Simulation summary

HSE06 hybrid DFT gives CaSbO3 (P21/c) a net moment of 0.00 μB per atom.
r2SCAN meta-GGA gives NiBe2 intermetallic (Fddd) an energy of formation of -0.33 eV per atom.